DFT results

GaN(10-10):NH2,H (one NH2 per top Ga, one H per top N) with 2.0 NH2 nm⁻² → Br, 0.99 nm^2 surface supercell | HSE06//r2SCAN+rVV10 | HOMO level of the slab's upper half relative to vacuum: -6.69 eV | local LUMO energy in the slab's upper half (vacuum level as zero): -2.98 eV